First-principles data

GGA-PBEsol gives a neutral O vacancy (next to 5 Li and 1 Np) in NpLi4O5 (#87) (30-atom simulation cell) (remark: doubtful) a maximum spin magnetic moment on a single atom of 1.747 μB.
r²SCAN predicts that Cu3RhMg4 (#123) has a density of states within about 0.4 eV of the Fermi energy of 0.380 states/eV per atom.
GGA-PBEsol gives CuPt (#221) (remark: doubtful: the average over energy may be far from the value at the Fermi level itself, and can even change the other way) a density of states within about 0.4 eV of the Fermi energy of 1.165 states/eV per atom.
r²SCAN gives the Ti3HfP2(100) surface (#107) (3.6 Å thick) a density of states within about 0.2 eV of the Fermi energy of 1.153 states/eV per atom.
HISS gives the rutile molybdenum dioxide(110) surface (#136) (3.5 Å thick) (remark: doubtful) a calculated Eg^dir of 0.643 eV.
HISS predicts that a two-dimensional structure of In8Te2Se3S3 has a calculated largest energy gap near the Fermi level of 2.265 eV and a calculated energy separation between the highest filled and lowest empty states of 2.265 eV.
LDA gives IrTaGe (#62) (remark: doubtful: it includes the strain energy of another functional's geometry) a ΔEf of -0.47 eV per atom.
r²SCAN gives Al on the Cd site in ZnCdMg2Se4 (#156) (on 1 of 4 sublattice sites) a length of lattice vector a of 4.192 Å, a c-axis lattice parameter of 13.66 Å, an average distance from the dopant site to its 4 nearest neighbors of 2.435 Å and a change in average atomic volume of -0.200 %.
HSE06 predicts that CrTaHfN3 (#12) has a calculated band gap Eg of 0.00 eV.
r²SCAN predicts that TiYO3 (#161) has a net magnetization of 0.20 Bohr magnetons per atom. Experiment gives TiYO3 (phase not stated) a saturation moment per atom of 0.168 μB (single crystal, 4.2 K).
HSE06 gives the AlGa3As2Sb2(010) surface (#8) (8.4 Å thick) a calculated band gap Eg of 1.45 eV.
r2SCAN+rVV10 predicts that dizirconium silicide (#140) has a density of states within about 0.4 eV of the Fermi energy of 0.512 states/eV per atom.